DFT results

Calculations on a neutral missing indium atom in LiInSnO4 in #26 (28 atoms per supercell) with PBE yield a calculated widest gap near the Fermi level of 1.289 eV and a calculated gap between filled and empty levels of 0.000 eV. Calculations on R8 Ge in #148 with r²SCAN+SOC yield a density of states within about 0.4 eV of the Fermi level of 0.092 states/eV per atom.